When an isolated neutral Se–Xe atom pair (lowest electronic state found, relative to the separated-atom limit) is calculated with scalar-relativistic ωB97M-V (remark: not checked against measurements), the pair interaction energy at an interatomic distance of 3.5 Å is -0.010 eV.